Calculated properties

With PBEsol on r2SCAN geometries, we obtain for Sb migration by the vacancy mechanism in Ta2AlC (P63/mmc) (on Al's site, paired with a vacancy of Al) (remark: not checked against measurements) an E_b(solute–vacancy), with E_b > 0 for attraction of 0.45 eV.
Calculations on tetragonal P42/nmc HfO2 with Al and Mo substituting 12.5% and 6.25% of the cations, respectively (stress-free, one quasi-random Hf26Al4Mo2O64 cell) with HSE (remark: not checked against measurements; the tetragonal cell is distorted, and is tetragonal only on average) yield a calculated E_g (counting any defect levels) of 3.6 eV.
With HSE, we obtain for Cl on O's site next to Ta on Zr's site in monoclinic ZrO2 (P21/c) (charge +1, spin 1/2, on the O site with 3 Zr at a mean 2.09 Å, about C1 symmetry) a total spin population on the Cl atoms of 0.03 electrons, a total spin population on the O atoms of 0.24 electrons, a total spin population on the Ta atoms of 0.64 electrons and a total spin population on the Zr atoms of 0.09 electrons.
With DD-PBE0 on HSE06 geometries, we obtain for the (Be(Si) + B(Si)) complex in 4H-silicon carbide (4H polytype, charge 0, spin 1/2, on the hexagonal site of Si and the hexagonal site of Si, about C1 symmetry, nucleus: B with 4 C at 1.60 to 1.91 Å, part of the defect, 3.54 Å from the atom with the most spin) (remark: the cell is far too small for this state) an a_iso(¹¹B) of -2.75 MHz, an axial part b of the boron-11 hyperfine tensor (where A∥ = a + 2b) of 0.51 MHz, an e²qQ/h for ¹¹B of 1.75 MHz and an integrated spin magnetization in the atom's Voronoi volume of 0.003 electrons.
With r2SCAN+rVV10, we obtain for the removal of one surface atom as AlCl3(g) on hydroxylated α-Al2O3(1-102), with 4.1 terminal OH and 4.1 bridging OH per nm², after adsorbing 3.3 HCl per nm² (1.22 nm² cell) (remark: not checked against measurements; an upper bound; the starting surface has a lower form) a minimum removal energy over the sites sampled, any ligands coming from the surface of 6.05 eV.
With HSE06 on r2SCAN geometries, we obtain for an H atom (neighbours In at 1.82 Å (which has 4 O), In at 1.97 Å (5 O); nearest O at 2.50 and 2.70 Å) at an O vacancy holding one H (charge -1; as H on metal; the missing O was bonded to 4 In; nearest metals In at 2.0 Å, In at 2.2 Å, In at 2.3 Å, In at 2.4 Å and Zn at 3.3 Å) in non-crystalline In-Zn oxide of metal composition In:Zn = 5:1 (remark: such values missed their lab check, which had only other elements; a learned potential made the glass; it may ionize in a larger cell; metals trap two of the electrons, and in HSE06 such forms are almost never as stable as charge +1) a ²H C_Q of 0.062 MHz and an electric field gradient asymmetry parameter of 0.17.
With r2SCAN+rVV10, we obtain for an isolated slab of 6 cation layers cleaved from bulk Fm-3m fluorite CeO2 parallel to (100) (with 1 HCl taken up on each face per 29 Å² cell) (remark: not checked against measurements; sensitive to the arrangement of H; the k-mesh can miss a band edge) an average ionization potential of the two surfaces of 7.82 eV, an E_vac − E_CBM averaged over both faces of 5.99 eV and a calculated E_g (counting any surface states) of 1.8 eV.
With LDA, we obtain for lithium and hafnium co-doped GaN, rocksalt phase, at 4.17% and 8.33% of the cation sites, respectively (stress-free, one quasi-random Ga42Hf4Li2N48 cell) (remark: the same calculation in r2SCAN+rVV10 missed its lab check) a relative energy (wurtzite phase = 0) of 648.4 meV per formula unit.
With HSE, we obtain for an O vacancy with added N near the interface of amorphous Al2O3 on ZnO(11-20) (0.5 Å into the ZnO from interface 1) (remark: one site in one model; the defect moves or rebonds away from this site; an unsure charge correction; its depth differs with its charge; not checked against measurements) a nitrogen binding energy referenced to the free atom (Fermi energy at the ZnO valence-band maximum, positive if favourable) of 5.30 eV.
Calculations on the reaction HBr(g) → HBr(surface, split or whole) on initially bare amorphous HfO2, after adsorbing 5.0 HBr per nm² (1.20 nm² cell) with RPBE//r2SCAN+rVV10 (remark: not checked against measurements; a rebuilt layer, which a real surface needn't reach; one patch of a glass that a learned potential made) yield a mean ΔE_rxn from zero up to this coverage of -0.90 eV and a ΔE_r averaged over the coverage interval starting at 2.5 nm⁻² and ending at this coverage of -0.62 eV.
Calculations on an In atom (bonded to 6 O; 3.89 Å from the defect) at an O vacancy holding one H (charge +1; as H on metal; the missing O was bonded to 2 In and 2 Zn; nearest metals Zn at 2.2 Å, Zn at 2.3 Å, In at 2.3 Å, In at 2.6 Å and In at 3.0 Å) in non-crystalline In-Zn oxide of metal composition In:Zn = 2:1 with HSE06 on r2SCAN geometries (remark: such values missed their lab check, which had only other elements; a learned potential made the glass) yield a ¹¹⁵In quadrupolar coupling constant C_Q of 172 MHz.
With ωB97M-V//ωB97X-D3(BJ), we obtain for Mo(NH2)2Cl3 + NH3 → Mo(NH2)3Cl2 + HCl (gas-phase protonolysis) a ratio of the Eckart tunneling-corrected to the uncorrected rate constant for the highest TS at 100 °C of 1, a ratio of the Eckart tunneling-corrected to the uncorrected rate constant for the highest TS at 200 °C of 1, a ratio of the Eckart tunneling-corrected to the uncorrected rate constant for the highest TS at 300 °C of 1 and a ratio of the Eckart tunneling-corrected to the uncorrected rate constant for the highest TS at 400 °C of 1.
With HSE, we obtain for Si-site V near the boundary between SiO2 and polar-face 4H-SiC (1.3 Å into the 4H-SiC from interface 2, the C face, (000-1), of 4H-SiC against SiO2, at a site bonded to 4 C) (remark: one site in one model; one charge is only metastable; includes a wider rearrangement of the stack; not converged with the cell's size; includes rebonding) a ΔQ between the relaxed geometries of charge states -1 and -3 of 11.9 amu^½ Å.
Calculations on the reaction O-AlEt2* + H2O → O-AlEt(OH)* + C2H6 (co-reactant's ligand exchange; following O-H* + AlEt3 → O-AlEt2* + C2H6; the grafted Al is bonded to one O and one OH of the surface) on amorphous Ta2O5 surface with an OH density of 4.7 nm⁻² (1.27 nm² cell) with ωB97M-V//r2SCAN+rVV10 (remark: r2SCAN+rVV10 missed its lab check on barriers; a lower path may exist; one patch of a glass that a learned potential made) yield a barrier height referenced to the adsorbed state of 1.15 eV, a TS energy vs. separated reactants of 0.24 eV and a reverse reaction barrier relative to the adsorbed product state of 2.07 eV.
With PBEsol ΔSCF on r2SCAN geometries, we obtain for the (H(i) + Be(Ga)) complex in CuAu-I ordered In0.5Ga0.5As (P-4m2, no. 115) (In and Ga in alternate (001) planes (the real alloy is mostly random), charge 0, atom: As with 1 Be at 2.22 Å, 1 Ga at 2.46 Å and 2 In at 2.62 Å, 2.2 Å from the defect) (remark: such values missed their lab check; one k-point can split like atoms by about 0.3 eV) a change in arsenic 3d binding energy from its perfect-crystal value of -0.12 eV.
With r²SCAN, we obtain for anatase TiO2 (I41/amd) with Sb on 1.56% of the Ti sites (4.6×10²⁰ cm⁻³) (periodic array of neutral dopants, at the undoped r2SCAN lattice, no spin-orbit coupling) (remark: not checked against measurements) an electron Fermi energy referenced to the conduction band edge of 0.207 eV.
Calculations on C on O's site near the interface of amorphous Al2O3 on amorphous InGaZnO4 (6.9 Å into the amorphous InGaZnO4 from interface 1) with r²SCAN (remark: one site in one model; shallow levels aren't counted; includes a wider rearrangement of the stack) yield a q for E_VBM ≤ E_F ≤ E_CBM in a-InGaZnO4 of 6 e.
Calculations on AlAs (F-43m) with Ge replacing 1.56% of the As atoms (3.4×10²⁰ cm⁻³) (periodic array of neutral dopants, at the undoped r2SCAN lattice, no spin-orbit coupling) with LAK on r2SCAN geometries (remark: not checked against measurements; its carriers are neither clearly free nor bound) yield a relative valence-band velocity after folding correction, at a hole filling of one per dopant of 0.81, a surviving spectral weight of the unfolded band (VB, at the energy for 1 hole/dopant) of 57 %, an atom-projected Ge fraction of the valence band at E_F for a hole density equal to the dopant density of 17 % and a valence-band character on the replaced host atom in the undoped crystal at the one-hole-per-dopant Fermi level of 1.3 %.
With r²SCAN, we obtain for an O atom (bonded to 2 In and 2 Zn; 3.10 Å from the defect) at an O vacancy holding one H (charge +1; as H on metal; the missing O was bonded to 1 In and 2 Ga; nearest metals Ga at 1.7 Å, Ga at 2.2 Å, In at 2.3 Å, In at 3.0 Å and Zn at 3.4 Å) in amorphous mixed oxide of indium, gallium and zinc in the atomic proportions 2:1:1 (remark: such values missed their lab check; a learned potential made the glass) a ¹⁷O quadrupole coupling constant (C_Q) of 3.33 MHz and an electric field gradient asymmetry parameter of 0.61.
Calculations on BCl3 adsorbed on GaN(10-10), with one OH on each top Ga and one H on each top N (coverage 1.01 per nm², reacted: split into BOHCl2 (with OH from the surface, unbound) and Cl (on Ga), 1 B-Cl bond opened) with rev-vdW-DF2//r2SCAN+rVV10 (remark: not checked against measurements; other products may be lower) yield a reactive adsorption energy from the gas (negative if exothermic) of -1.77 eV.
Calculations on the decomposition of adsorbed SiH3N(C(CH3)(NCH(CH3)2))(CH(CH3)2) to adsorbed SiH2N(C(CH3)(NCH(CH3)2))(CH(CH3)2) and an adsorbed hydrogen atom on the Co/Si-terminated (100) surface of CoSi with harmonic transition-state theory on RPBE//rev-vdW-DF2 (remark: a lower, chelated state may have been missed; it probably has a faster way to split) yield a log10 of the forward rate coefficient in s⁻¹ at 200 °C of 11.0, a log10 of the forward rate coefficient in s⁻¹ at 300 °C of 11.5 and a log10 of the forward rate coefficient in s⁻¹ at 400 °C of 11.8.
With HSE, we obtain for Zr(Mg) in magnesium oxide (charge 0, spin 1, about D4h symmetry, nucleus: Zr with 6 O at 2.21 to 2.28 Å, part of the defect and with the most spin) an integrated spin magnetization in the atom's Voronoi volume of 1.308 electrons, a N_s↑ − N_s↓ in the atom's PAW sphere of 0.096 electrons, a spin-up minus spin-down p occupation in the atom's PAW sphere of -0.007 electrons, an integrated d spin density inside the atomic PAW sphere of 0.962 electrons and an atomic f spin population ρ_f (PAW sphere) of 0.001 electrons.
Calculations on gaseous TeHF (name: fluorohydridotellurium) with binary-encounter-Bethe (BEB) theory on G0W0 levels//ωB97X-D3(BJ) (remark: not checked against measurements) yield a 70 eV total electron ionisation (EI) cross-section of 6.41 Å², a 100 eV total electron ionisation (EI) cross-section of 6.17 Å², a 200 eV total electron ionisation (EI) cross-section of 4.87 Å², a 500 eV total electron ionisation (EI) cross-section of 2.87 Å² and a 1000 eV total electron ionisation (EI) cross-section of 1.74 Å².
Calculations on gaseous AlMe2(NEt2) (name: (diethylamido)dimethylaluminium) with binary-encounter-Bethe (BEB) theory on G0W0 levels//ωB97X-D3(BJ) (remark: not checked against measurements) yield a Maxwellian-averaged ionization rate coefficient at an electron temperature of 2 eV of 6.7e-16 m³/s, a Maxwellian-averaged ionization rate coefficient at an electron temperature of 3 eV of 5.2e-15 m³/s, a Maxwellian-averaged ionization rate coefficient at an electron temperature of 5 eV of 3.3e-14 m³/s and a Maxwellian-averaged ionization rate coefficient at an electron temperature of 10 eV of 1.7e-13 m³/s.
With r2SCAN+rVV10, we obtain for the reaction O-SbCl2* + Te(SiMe3)2 → O-SbCl(Te(SiMe3))* + SiMe3Cl (ligand swap with a co-reactant; following O-H* + SbCl3 → O-SbCl2* + HCl; the grafted Sb is bonded to one O of the surface) on alpha-cristobalite SiO2 (101) surface, single silanol coverage 4.9 /nm² (1.63 nm² cell) a Bader atomic charge Q(Sb) of the reacting atom in the transition-state structure of 1.46 e, a Bader atomic charge Q(Cl) of the reacting atom in the transition-state structure of -0.71 e, a Bader atomic charge Q(Te) of the reacting atom in the transition-state structure of -0.53 e and a Bader atomic charge Q(Si) of the reacting atom in the transition-state structure of 2.71 e.
With rev-vdW-DF2, we obtain for SiH4 adsorbed on the CH3O-precovered Si-terminated TaSi2(10-12) surface (7.9 CH3O/nm²) (1.53 nm² cell) (remark: the surface itself rearranges; the layer rearranges into a lower form than its reference; an adsorbed state may be short-lived; it may split as it lands; the layer has a lower arrangement that the search missed; the search may have missed a lower arrangement of the layer; may include a further rebuilding of the surface) a net charge of the adsorbed species by Bader analysis of 0.01 e, a ΔΦ (after minus before adsorption) of 0.07 eV and a top harmonic vibrational frequency of the adsorbed species of 2188 cm-1.
Calculations on the reaction SiCl* → Cl* + Si* on Ni-terminated δ-Ni2Si(100) (axes b < a < c) precovered with 3.8 SiCl per nm² (1.05 nm² cell) with rev-vdW-DF2 (remark: not checked against measurements) yield a ΔE_r (each adsorbed species calculated separately) of 0.13 eV.
Calculations on Ta-site Pd impurity at the screw dislocation (b = 1/2⟨111⟩) in tantalum (Im-3m, no. 229) (Burgers vector 1/2⟨111⟩, line along ⟨111⟩, one defect per 8.5 Å of line) with RPBE on PBEsol geometries (remark: the same calculation in r2SCAN missed its lab check; only the best place tried, as it's hardly bound or is repelled) yield a dislocation binding energy E_b (E_b > 0 means attraction) of -0.04 eV.
With PBE0-D3(BJ)//ωB97X-D3(BJ), we obtain for the exchange reaction TaH2(CH3O)3(g) + AlH3(g) → TaH3(CH3O)2(g) + AlH2(CH3O)(g) (remark: not checked against measurements; the saddle lies below the separated products) an activation enthalpy at 298 K relative to the separated reactants on the singlet surface of -116.8 kJ/mol.
With r²SCAN, we obtain for As replacing Si at the coincidence heterointerface of the tetragonal polymorph of WSi2, (110) face, and the Ti-terminated (111) face of TiN (substituting on the most open Si site, one solute atom per 0.71 nm², matched at 4:9 surface cells, rotated by 0.2°, TiN strained by 1.2% and 0.4%) (remark: not checked against measurements; an idealized interface, with no sites tried inside the TiN) an energy change on moving the solute from a substitutional site in bulk WSi2 to the segregation site of -0.46 eV.
With HSE06-D3(BJ)//r2SCAN+rVV10, we obtain for the etch reaction ScF3(s) + THF(g) → ScF3(THF)(g) of bulk ScF3 (Pm-3m) (remark: only r2SCAN+rVV10 has a lab check's verdict) a net reaction energy per atom removed of 2.23 eV.
Calculations on the (V(O) + Si(Hf)) complex in ordered Hf0.5Zr0.5O2 (Pc, no. 7) (on the O site with 2 Hf + 1 Zr neighbours at a mean 2.11 Å, net spin 0 μB at charge +2 and 1 μB at charge +1) with r²SCAN (remark: one charge is never the lowest (negative U); the host also self-traps holes; such values missed their lab check) yield a free-to-bound emission linewidth at 0 K (hole capture in charge state +1) of 0.50 eV.